1. Co(0001) (clean surface), surface Co atom (bonded to H and 9 Co; level with the adsorbate-free surface's top heavy atom; one of 2 alike) beside reacted SiHCl3 (split into Cl2Si (on Co), H (on Co) and Cl (on Co)), areal coverage of 1.19 per square nanometer: r2SCAN on r2SCAN+rVV10 geometries (remark: other products may be lower) initial-state Bader charge of Co (no core hole) 0.09 e, Bader charge of Co with the core hole (hole charge included) -0.03 e, site-resolved Co spin moment in the electronic ground state 1.85 Bohr magnetons, on-site spin magnetic moment μ_s of Co (XPS final state, with core hole) 0.50 Bohr magnetons
2. bare CoSi2(111), ending in a Si-Co-Si trilayer, surface Co atom (bonded to 7 Si, and to Si of the adsorbate; 0.4 Å below the adsorbate-free surface's top heavy atom) beside reacted SiH(NMe2)3 (split into C6H18N3Si (on Co and Si) and H (on Co)), coverage 0.91 per nm²: r2SCAN on r2SCAN+rVV10 geometries (remark: other products may be lower) initial-state Bader charge of Co (no core hole) -1.25 e, Bader charge of Co with the core hole (hole charge included) -0.93 e